Simulation summary

compound & system & functional & remark & result \\
\hline
substitutional S on an Si site at the coincidence interface between tetragonal MoSi₂(110) and Si-terminated cubic 3C-SiC(111) & interfacial solute density of one atom per 0.71 nm², 4:9 surface cells in coincidence at 0.1°, SiC side strained by -2% and -2.3% & r²SCAN & not checked against measurements; an idealized interface, with no sites tried inside the SiC; includes a transfer of charge that parted faces wouldn't have & solute energy on the SiC fracture surface minus that on a substitutional site in bulk MoSi₂ -3.20 eV \\
Al substituting for Si at the (211) twin boundary in C11b MoSi2 & one solute atom per 0.85 nm² & r²SCAN & not checked against measurements & surface binding energy of the solute with respect to a substitutional site in bulk MoSi₂, most stable site on either fracture surface, negative for binding 0.04 eV \\